With GGA-PBEsol, we obtain for the band of the symmetric C-H stretch of CH2 bonded to C and N (the higher in wavenumber of 2 such; one mode per cell) at the reacting site after the step Hf(NEtMe)4 → Hf(NEtMe)3* + NEtMe* on clean silicon (100) surface with p(2×2) dimer buckling (1.2 nm² cell) (remark: not checked against measurements; the product may have lower forms) an infrared intensity per cell for polarization perpendicular to the surface of 1.1 km/mol. Calculations on the etch step (*Ge)2(*SiH)GeH + HF(g) → (*Ge)2GeHF + *SiH2 (HF breaking the Ge-Si dimer bond) on Si0.5Ge0.5(100)-(2×1), with one H on each dimer atom (1.22 nm² cell) with rev-vdW-DF2//r2SCAN+rVV10 (remark: not checked against measurements; one random arrangement of the alloy) yield an E_ads before reaction (negative = bound) of -0.13 eV and a reaction energy from the separated reactants to the product of -0.44 eV.